With DFT-PBEsol, we obtain for Fe2MgMnN (P4/mmm) (-1% isotropic strain within the (001) plane) a net magnetic moment of 0.77 μB per atom.